Calculated properties

[LDA] Li3H3I2ClBr3 in No. 8: energy of mixing from LiHClBr and LiHIBr in the Cm structure = 4.942 meV/atom